DFT-LDA gives anatase TiO₂:In,Sb (4 In and 4 Sb at Ti sites, 8-formula-unit cell) (most stable configuration found, cell and ions fully relaxed, I4̄m2 symmetry, ideal anatase axes (a ≤ b)) (remark: the same calculation in PBEsol on the r2SCAN+rVV10 structure missed its lab check) an optical dielectric constant along the a axis of 4.20, an ion-clamped dielectric constant along b of 4.20 and a c-axis electronic dielectric constant of 4.20.

PBEsol on r2SCAN+rVV10 geometries gives Ga-doped anatase TiO₂ with 2 Ga on the Ti sublattice and 2 H at interstitial sites per 8 f.u. (minimum-energy configuration among those examined, symmetry P21, at zero applied stress, ideal anatase axes ordered a ≤ b) (remark: this method missed its lab check) an optical dielectric constant along the a axis of 6.18, an ion-clamped dielectric constant along b of 6.18 and a c-axis electronic dielectric constant of 5.26.

DFT-LDA predicts that Ca-alloyed rock-salt MgO containing 2 Ca in place of Mg per 16 formula units (one quasi-random cell, stress-free, space group Fmmm, pseudocubic axes a ≤ b ≤ c) (remark: the same calculation in PBEsol on the r2SCAN+rVV10 structure missed its lab check) has an optical dielectric constant along the a axis of 3.27, an ion-clamped dielectric constant along b of 3.27 and a c-axis electronic dielectric constant of 3.27.

DFT-LDA gives a (110) MgO/BeO superlattice in the rock-salt structure (5 and 1 cation planes in turn, stress-free, space group Pm, pseudocubic axes a ≤ b) (remark: the same calculation in PBEsol on the r2SCAN+rVV10 structure missed its lab check) an optical dielectric constant along the a axis of 3.11, an ion-clamped dielectric constant along b of 3.11 and a c-axis electronic dielectric constant of 3.12.

GGA-PBEsol predicts that LaAlO₃ (perovskite) (epitaxial (111) film, -2% in-plane biaxial strain, C2/m symmetry, axes a_pc ≤ b_pc ≤ c_pc) (remark: the same calculation in PBEsol on the r2SCAN+rVV10 structure missed its lab check) has an optical dielectric constant along the a axis of 4.74, an ion-clamped dielectric constant along b of 4.80 and a c-axis electronic dielectric constant of 4.80.

DFT-LDA gives perovskite SrTiO₃:Zr (1 Zr_Ti per 4 f.u.) ((001) film coherently strained to SrRuO₃, space group P1, pseudocubic axes with a ≤ b) (remark: the same calculation in PBEsol on the r2SCAN+rVV10 structure missed its lab check; functionals give different space groups; for one orientation of the dopants) an optical dielectric constant along the a axis of 5.77, an ion-clamped dielectric constant along b of 5.77 and a c-axis electronic dielectric constant of 5.58.

PBEsol on r2SCAN+rVV10 geometries gives the anatase polymorph of TiO₂ with 1 O-site vacancy and substitution of 1 Ti by Mg per 8 formula units (energetically most favorable arrangement found, no external stress, Cm space group, axes of the anatase parent cell with a ≤ b) (remark: this method missed its lab check; the anatase cell is probably only metastable) an optical dielectric constant along the a axis of 5.91, an ion-clamped dielectric constant along b of 5.28 and a c-axis electronic dielectric constant of 5.49.

GGA-PBEsol gives an anatase cell of 16 TiO₂ units in which tantalum replaces 1 of the titanium atoms and nitrogen replaces 1 of the oxygen atoms (stress-free Pm cell, most stable ordering found, in the frame of the ideal anatase cell with a ≤ b) (remark: the same calculation in PBEsol on the r2SCAN+rVV10 structure missed its lab check) an optical dielectric constant along the a axis of 6.79, an ion-clamped dielectric constant along b of 7.05 and a c-axis electronic dielectric constant of 6.32.

DFT-LDA gives rutile TiO2 with 1 Ge for Ti in 16 formula units (stress-free, space group Fmmm, the ideal rutile cell's axes a ≤ b) (remark: the same calculation in PBEsol on the r2SCAN+rVV10 structure missed its lab check) an optical dielectric constant along the a axis of 7.12, an ion-clamped dielectric constant along b of 7.12 and a c-axis electronic dielectric constant of 8.50.

GGA-PBEsol predicts that perovskite SrHfO3 ((110) film at +2% biaxial strain, space group Pnma, pseudocubic axes a ≤ b) (remark: the same calculation in PBEsol on the r2SCAN+rVV10 structure missed its lab check) has an optical dielectric constant along the a axis of 4.44, an ion-clamped dielectric constant along b of 4.44 and a c-axis electronic dielectric constant of 4.43.

GGA-PBEsol gives CaZrO₃ (perovskite) (P1̄ phase, (110) film, biaxial strain of 0%, a ≤ b in pseudocubic notation) (remark: the same calculation in PBEsol on the r2SCAN+rVV10 structure missed its lab check) an optical dielectric constant along the a axis of 4.63, an ion-clamped dielectric constant along b of 4.71 and a c-axis electronic dielectric constant of 4.71.

GGA-PBEsol predicts that a rutile-type TiO₂–GeO₂ superlattice with (001) interfaces (sublayers of 2 and 1 cation planes, stress-free P21/c structure, axes as in undistorted rutile, ordered a ≤ b) (remark: the same calculation in PBEsol on the r2SCAN+rVV10 structure missed its lab check) has an optical dielectric constant along the a axis of 6.17, an ion-clamped dielectric constant along b of 6.06 and a c-axis electronic dielectric constant of 7.27.

PBEsol on r2SCAN+rVV10 geometries gives TiO₂ in its anatase form (film with -0.5% equibiaxial strain in the (112) plane, C2/c symmetry, undistorted anatase axes ordered a ≤ b) (remark: this method missed its lab check) an optical dielectric constant along the a axis of 6.88, an ion-clamped dielectric constant along b of 6.88 and a c-axis electronic dielectric constant of 6.28.

DFT-LDA predicts that anatase TiO2 with 2 Sc for Ti and 2 F for O in 8 formula units (lowest arrangement found, stress-free, space group C2/m, the ideal anatase cell's axes a ≤ b) (remark: the same calculation in PBEsol on the r2SCAN+rVV10 structure missed its lab check) has an optical dielectric constant along the a axis of 5.34, an ion-clamped dielectric constant along b of 5.86 and a c-axis electronic dielectric constant of 4.92.

PBEsol on r2SCAN+rVV10 geometries gives an anatase cell of 8 TiO₂ units with 4 of its titanium atoms replaced by zirconium (SQS, no configurational averaging, zero stress, space group: P21, axes: ideal anatase cell, a ≤ b) (remark: this method missed its lab check) an optical dielectric constant along the a axis of 5.56, an ion-clamped dielectric constant along b of 5.56 and a c-axis electronic dielectric constant of 5.12.

GGA-PBEsol gives perovskite SrTiO3 with 1 Sc for Ti and 1 F for O in 8 formula units (lowest arrangement found, stress-free, space group Cm, pseudocubic axes a ≤ b ≤ c) (remark: the same calculation in PBEsol on the r2SCAN+rVV10 structure missed its lab check) an optical dielectric constant along the a axis of 5.82, an ion-clamped dielectric constant along b of 5.82 and a c-axis electronic dielectric constant of 5.44.

GGA-PBEsol predicts that Bi-doped rutile TiO₂ with 1 Bi replacing Ti and 1 interstitial H per 8 formula units (lowest-energy configuration in the search, zero-stress geometry, symmetry P1, a ≤ b along the parent rutile axes) (remark: the same calculation in PBEsol on the r2SCAN+rVV10 structure missed its lab check) has an optical dielectric constant along the a axis of 6.36, an ion-clamped dielectric constant along b of 6.47 and a c-axis electronic dielectric constant of 7.58.

PBEsol on r2SCAN+rVV10 geometries gives (Pb, F) co-doped rutile TiO₂ with 1 Pb replacing Ti and 2 F replacing O in 8 formula units (Imm2 symmetry, lowest in energy of the configurations tested, relaxed at zero stress, axes as in ideal rutile (a ≤ b)) (remark: this method missed its lab check) an optical dielectric constant along the a axis of 5.82, an ion-clamped dielectric constant along b of 5.82 and a c-axis electronic dielectric constant of 6.39.

GGA-PBEsol predicts that an anatase cell of 8 TiO₂ units with 4 of its titanium atoms replaced by cerium (SQS, no configurational averaging, zero stress, space group: P21, axes: ideal anatase cell, a ≤ b) (remark: the same calculation in PBEsol on the r2SCAN+rVV10 structure missed its lab check; the anatase cell is probably only metastable; the anatase cell is partly reconstructed) has an optical dielectric constant along the a axis of 5.84, an ion-clamped dielectric constant along b of 5.84 and a c-axis electronic dielectric constant of 6.03.

GGA-PBEsol gives the Sr₃Zr₂O₇ member of the Ruddlesden-Popper homologous series ((001) film at -2% biaxial strain, space group Cmc21, the ideal Ruddlesden-Popper cell's axes a ≤ b) (remark: the same calculation in PBEsol on the r2SCAN+rVV10 structure missed its lab check) an optical dielectric constant along the a axis of 4.41, an ion-clamped dielectric constant along b of 4.41 and a c-axis electronic dielectric constant of 4.36.

PBEsol on r2SCAN+rVV10 geometries predicts that rocksalt-structured BaO (stress-free, space group Fm-3m, pseudocubic axes a ≤ b ≤ c) (remark: this method missed its lab check) has an optical dielectric constant along the a axis of 4.27, an ion-clamped dielectric constant along b of 4.27 and a c-axis electronic dielectric constant of 4.27.

DFT-LDA predicts that Sr₃Ti₂O₇:Ca (Ruddlesden-Popper structure, 2 Ca in place of Sr per 2 f.u.) (lowest arrangement found, stress-free, space group Cc, the ideal Ruddlesden-Popper cell's axes a ≤ b) (remark: the same calculation in PBEsol on the r2SCAN+rVV10 structure missed its lab check) has an optical dielectric constant along the a axis of 5.50, an ion-clamped dielectric constant along b of 5.50 and a c-axis electronic dielectric constant of 5.28.

PBEsol on r2SCAN+rVV10 geometries gives (Y, F) co-substituted perovskite SrTiO₃ (1 Y on Ti sites and 1 F on O sites per 4 formula units) (lowest-energy config. found, stress = 0, SG P1, pseudocubic a ≤ b ≤ c) (remark: this method missed its lab check) an optical dielectric constant along the a axis of 5.18, an ion-clamped dielectric constant along b of 4.72 and a c-axis electronic dielectric constant of 4.91.

DFT-LDA predicts that rutile TiO2 with 1 Er for Ti and 1 F for O in 8 formula units (lowest arrangement found, stress-free, space group Cm, the ideal rutile cell's axes a ≤ b) (remark: the same calculation in PBEsol on the r2SCAN+rVV10 structure missed its lab check) has an optical dielectric constant along the a axis of 6.35, an ion-clamped dielectric constant along b of 6.35 and a c-axis electronic dielectric constant of 7.18.